Calculated properties

We ran HSE06 (partly with r2SCAN force constants) + T-matrix and Boltzmann transport on La substituting for C in zinc blende silicon carbide (charge +3, La relaxed off the site, no free-carrier scattering, 1e20 defects/cm³) (remark: the same calculation in r2SCAN missed its lab check on dopants that give free carriers; the defect's scattering is probably a little low; may not be converged in the phonon mesh; from a small supercell, whose images affect the defect strongly) and found that its phonon thermal conductivity at 300 K with defect-induced force-constant changes but no mass difference is 193 W/m-K.